Calculated properties

LiPt4Te4 (R-3m, no. 166), spin-orbit: if heavy by the bands' velocities (r2SCAN, with PBEsol's spin-orbit correction) => plasma energy in r2SCAN, with any correction for spin-orbit coupling 4.46 eV
Tm5H4F11 (P-3m1) by DFT (r2SCAN) (remark: 4f moments left out) => net moment 0.00 μB per atom
NaCa2Mg2V3O12 (I41/acd, no. 142) by hybrid DFT (HSE06) => net moment 0.00 μB per atom
TlI3 (thallium triiodide) (P-3c1, no. 165) by r2SCAN+rVV10 => density 6.33 g/cm³, energy above competing phases 13 meV/atom, cohesive energy 2.02 eV/atom
Na2PbNiO4 (C2/c) by r2SCAN+U (remark: the magnetic order is undecided) => net moment 0.05 μB per atom
In2TeO6 (indium tellurate) (P321, no. 150), (10-11) surface plane by DFT (r2SCAN) (remark: may be polar) => surface energy 1.34 J/m²
ordered In1.5Al0.5TiSe5 (P1, no. 1) by r2SCAN+rVV10 => density 5.30 g/cm³, cohesive energy 3.91 eV/atom
SrIn2P2 (P63/mmc, no. 194), start: r²SCAN, carriers: holes by G0W0@r2SCAN => hole mass by G0W0, in the lightest direction 0.09 mₑ, hole mass by G0W0, in the heaviest direction 0.64 mₑ, assured density-of-states mass of the holes by G0W0 0.31 mₑ, complexity factor of the holes by G0W0 1.9, assured complexity factor of the holes by G0W0 1.9
Li3Ti5Co3Ni2Ge5 (C2, no. 5) by Boltzmann transport with scattering in proportion to the density of states (r2SCAN's bands fitted to HSE06's, with spin-orbit coupling) => Seebeck coefficient with 10²¹ electrons per cm³ at 600 K, with scattering in proportion to the density of states -84 μV/K, Seebeck coefficient with 10²¹ holes per cm³ at 600 K, with scattering in proportion to the density of states 192 μV/K
BiAsO4 (bismuth arsenate) (P21/m, no. 11) by r2SCAN+rVV10 => bulk modulus 58 GPa
B32 lithium aluminide by DFT (r2SCAN) => density 1.77 g/cm³, energy above competing phases -16 meV/atom, cohesive energy 2.78 eV/atom, states at Fermi level 0.16 per eV per atom [lab value: density 1.725 g/cm³ (δ, cubic)]
HfSnO4 (P2/c, no. 13), temperature: 300 by hybrid DFT (HSE06) => lattice thermal conductivity in its best direction at 300 K by the Boltzmann equation in HSE06 18.78 W/(m K), mean lattice thermal conductivity with one isotope of each element at 300 K by the Boltzmann equation in HSE06 16.72 W/(m K), share of the heat-carrying phonons' scattering that is by four-phonon collisions at 300 K by the Boltzmann equation in HSE06 2.7 %, free path beyond which half of the heat is carried at 300 K by the Boltzmann equation in HSE06 78.4 nm, lattice thermal conductivity along a at 300 K by the Boltzmann equation in HSE06 17.55 W/(m K), lattice thermal conductivity along b at 300 K by the Boltzmann equation in HSE06 13.51 W/(m K)
BaPdS (P213), (211) surface by DFT (PBEsol) => surface energy 0.62 J/m²
Mo3Te2Se4 (0 0 1) surface (Cm, no. 8) by r2SCAN+rVV10 => surface energy 0.18 J/m²
BaSr3O4 (R-3) by DFT (r2SCAN) => bulk modulus 87 GPa
ordered GeSe0.5S0.5 (Pmc21, no. 26) by r2SCAN, averaged at 300 K, over all directions => mean hole mass 0.63 mₑ
Fe4Co8Ga3Si (R-3m, no. 166) by DFT (r2SCAN) => largest atomic moment 2.97 μB, magnetisation 1.37 T, size of the spin polarisation at Fermi level 51 %, lead of parallel spins over the best other order 94 meV per magnetic atom
Cu3Si2 (R-3m, no. 166) by DFT (r2SCAN) => resistivity at 300 K of a square wire 8 nm wide in r2SCAN, with any correction for spin-orbit coupling 17.3 μΩ cm, Drude lifetime of the electrons at 300 K in r2SCAN, with any correction for spin-orbit coupling 9.6 fs, phonon-limited resistivity at 77 K by Ziman's formula in r2SCAN, with any correction for spin-orbit coupling 1.44 μΩ cm, plasma energy in r2SCAN, with any correction for spin-orbit coupling 7.05 eV, rise of the phonon-limited resistivity with temperature at 300 K in r2SCAN, with any correction for spin-orbit coupling 0.375 % per K, ratio of the highest to the lowest resistivity by direction in r2SCAN, with any correction for spin-orbit coupling 1.88
Ta4MoReN4 (P4/mmm, no. 123) by DFT (r2SCAN) => density 15.20 g/cm³, energy above competing phases 71 meV/atom, cohesive energy 7.43 eV/atom, states at Fermi level 0.23 per eV per atom
Ba2SrC4N2 (P21/c), temperature: 300 by DFT (r2SCAN) => lattice thermal conductivity along c at 300 K by the Boltzmann equation in r2SCAN 1.38 W/(m K)
calcite-type scandium borate by DFT (r2SCAN) => mean linear thermal expansion at 300 K in the full quasi-harmonic approximation by r2SCAN 5.1 10⁻⁶/K, share of the positive part of the expansion at 300 K that modes with a negative Grüneisen parameter cancel, by r2SCAN 4 %, lowest thermal expansion in any direction at 300 K by r2SCAN 2.0 10⁻⁶/K, highest thermal expansion in any direction at 300 K by r2SCAN 10.9 10⁻⁶/K, spread of the thermal expansion among the three axes at 300 K by r2SCAN 8.9 10⁻⁶/K, thermal expansion along the least expanding axis at 300 K by r2SCAN 2.0 10⁻⁶/K [lab value: linear thermal expansion coefficient 9.72 10⁻⁶/K (calcite type, along c, 298 K)]
CoNi2 (P-3m1) by DFT (PBEsol) => phonon-limited resistivity at 300 K along the best direction 1.81 μΩ cm, mean spin polarisation of a current that phonons alone scatter 84 %, size of the mean spin polarisation of a current that phonons alone scatter 84 %, largest spin polarisation along any direction of a current that phonons alone scatter 90 %
HfBeGa2 (P4/mmm), (212) surface by DFT (r2SCAN) => surface energy 1.55 J/m²
LaScP2O2N4 (C2/c, no. 15) by hybrid DFT (HSE06) => calculated band gap 4.23 eV